Computed values

rVV10 predicts that Ga2AlBN4 (space group Cm) (at 6 GPa) has an average electron effective mass of 0.29 m₀.

PET-OMat-S (machine-learned potential) gives KAlTi2O6 (space group P4/mmm, no. 123) (remark: without LO-TO splitting) a highest-frequency Γ mode without LO–TO splitting of 899 cm⁻¹.

r²SCAN+D4 gives In4Te2SeS (space group P3m1, no. 156) (+6.75% shear strain between [0001] and [1-100]) a calculated lowest direct band-gap energy E_dir of 0.425 eV.

DFT (PBEsol) gives Rb4RhAuC4 (space group P-3m1, no. 164) an average electron effective mass of 0.30 m₀.

HSEsol predicts that a 2D sheet of SnSSe has a calculated bandgap of 1.60 eV.

DFT (PBEsol) predicts that InGa3Al2Sb6 (space group Cm, no. 8) (-1.6% uniaxial strain along [010]) (remark: doubtful: the gap is so narrow that the bands may be crossed or inverted) has a calculated bandgap of 0.12 eV.

MACE-MPA-0 (machine-learned potential) gives tungsten diarsenide (space group P6_3/mmc, no. 194) a formation enthalpy of -0.05 eV per atom.

DFT (PBE) predicts that Ba2TiNbO6 (space group P4/mmm, no. 123) has a D_calc of 6.260 g/cm3, a mean nearest-neighbor separation of 2.194 Å, a lattice constant a of 4.079 Å, a c of 8.155 Å and a mean distance d_avg of the 6 nearest atoms from the Ti site of 2.043 Å.

DFT (LDA) predicts that ordered TaSi0.5Ge0.5 (space group Pmmm, no. 47) (at 3 GPa) has a near-Fermi-level density of states (DOS, window half-width ≈ 0.2 eV) of 0.397 states/eV per atom and a mean Fermi speed of 8.398 10⁵ m/s.

PET-OMAD-S (machine-learned potential) gives Ti4Ge3C (space group Pm, no. 6) a bulk modulus K of 107 GPa.

SevenNet-0 (machine-learned potential) gives PdNiGeSi (space group Pm, no. 6) a Hill shear modulus of 29.22 GPa and a VRH Young's modulus of 81.97 GPa.

HSEsol gives V2MnCoAs2 (space group R3m, no. 160) (-4.5% biaxial strain in the (11-20) plane) a calculated bandgap of 0.91 eV.